DFT results

formula, space group, system, functional, remark, result
Pb5Sn3Se8, R-3m, on the lattice of Cd5Sn3Se8, GGA-PBEsol, -, lowest zone-center optical phonon frequency (negative if imaginary) 27.85 1/cm
CsRb2BiF6, R3, -, HSE06 hybrid DFT, without LO-TO splitting, maximum zone-center phonon frequency (no LO-TO splitting) 429 1/cm